Calculated properties

Formula & Symmetry & Case & Theory & Remark & Result \\
\hline
gas-phase reaction [Zr(vinyl)4]2 → 2 Zr(vinyl)4 & - & - & a collision-limit estimate on PBE0-D3(BJ) & not checked against measurements; at the collision or kT/h limit & upper-bound log10 k(p→∞) at 200 °C, with k in s⁻¹ 13.0 \\
Rh2Si & Pnma & interstitial Rh & RPBE + defect scattering theory & not checked against measurements; a host atom left its site as it relaxed; may depend on the cell's size; another form has nearly the same energy & average residual resistivity per at.% over crystal directions, dilute limit 100 μΩ cm per at.% \\